First-principles data

According to r²SCAN, PaO₂ (protactinium dioxide) (space group Fm-3m, #225) has a Drude plasma energy ħΩ_p of 3.16 eV, a √⟨v_F²⟩ of 2.85 ×10⁵ m/s and a ρ0λ product of 14.2 ×10⁻¹⁶ Ω m².